Task: estimate the PBEsol on HSE06 geometries result for an As dopant on a N site paired with a Zn dopant on a Ga site (As_N–Zn_Ga) in wurtzite gallium(III) nitride (P6₃mc, no. 186) (charge 0, spin 1/2, about Cs symmetry, nucleus: Ga with 4 N at 1.93 to 1.97 Å, 3.24 Å from the atom with the most spin) (remark: the isotropic part lacks core polarization).
Answer: ⁶⁹Ga isotropic hyperfine coupling -9.57 MHz and b(⁶⁹Ga) (axial hf term, A∥ = a + 2b) 0.86 MHz

Task: estimate the r2SCAN on HSE06 geometries result for a Mo dopant on a Ga site (Mo_Ga) in β-gallia (charge +2, spin 1/2, on the Ga site with 6 O at a mean 2.00 Å, about Cs symmetry, nucleus: Ga with 4 O at 1.81 to 1.89 Å, 3.37 Å from the atom with the most spin, mean of 2 alike) (remark: the isotropic part lacks core polarization; in a test radical the isotropic part was over 25% off the all-electron value).
Answer: ⁶⁹Ga isotropic hyperfine coupling 85.9 MHz and b(⁶⁹Ga) (axial hf term, A∥ = a + 2b) 3.98 MHz

Q: What does PBEsol on HSE06 geometries give for a N dopant on an As site paired with a Sn dopant on a Ga site (N_As–Sn_Ga) in ZB gallium(III) arsenide (charge 0, spin 1/2, about C3v symmetry, nucleus: Ga with 4 As at 2.45 to 2.47 Å, 5.95 Å from the atom with the most spin, mean of 3 alike) (remark: a mean over unlike nuclei or directions; the isotropic part lacks core polarization)?
A: The ⁶⁹Ga isotropic hyperfine coupling is 47.3 MHz and the b(⁶⁹Ga) (axial hf term, A∥ = a + 2b) is 1.04 MHz.